DFT results

We ran r²SCAN on InTaF3 in Cmcm (remark: the magnetic order is undecided) and found that its max. atomic moment is 0.20 μ_B, its net magnetization is 0.10 T and its magnitude of the spin polarisation P at the Fermi energy is 45 %.